Calculated properties

r2SCAN+rVV10 gives a random alloy of Sn0.952Pt0.048Se2 (space group P-3m1) an E_f of -0.45 eV per atom.

HSE06 predicts that Al migration by the vacancy mechanism in Y2O3 (bixbyite, on Y's site, paired with a vacancy of Y, charge -3) (remark: this method missed its lab check) has a migration energy E_m for 3D transport of 2.12 eV.

HSE06 predicts that Hf_{i} in Ba2 Hf3 O8 (space group No. 12) has a (4+/3+) defect level above the top of the valence band of 4.01 eV, a (4+/3+) defect level below the bottom of the conduction band of 1.69 eV, a (3+/2+) defect level above the top of the valence band of 5.00 eV and a (3+/2+) defect level below the bottom of the conduction band of 0.70 eV.

r2SCAN with HSE06 band edges gives Sb_{Ge} in Ge1 Nb1 Rh1 (space group No. 216) (in the growth that favours it most) (remark: further charges may be stable) a defect formation enthalpy with the Fermi energy at midgap of -0.07 eV.

PBE0 gives the (Cl_{O} + Cl_{O}) complex in alpha-Al2O3 an E_b (positive if bound) for (Cl_{O}–Cl_{O})^{2+} formed from Cl_{O}^{+} + Cl_{O}^{+} of 0.10 eV.

r2SCAN with HSE06 band edges gives Mg_{Cu} in delafossite CuScO2 (space group No. 166) (in the growth that favours it most) a defect formation enthalpy with the Fermi energy at midgap of 2.81 eV.

r2SCAN+rVV10 predicts that Bi2 C1 Zr2 (space group No. 166) has an exfoliation energy (E_exf) of 24.8 meV/Å², a per-atom exfoliation energy of 50 meV per atom, an exfoliation energy for a more favorable stacking order of 26.0 meV/Å², a N(E_F) of the monolayer of 0.32 per eV per atom and a monolayer work function of 4.28 eV.

r²SCAN predicts that the (101) face of double perovskite Sr2MgReO6 (terminated by a half layer of Mg over O) has a shift of the outer Mg atoms toward the vacuum, relative to the slab midplane of -0.41 Å.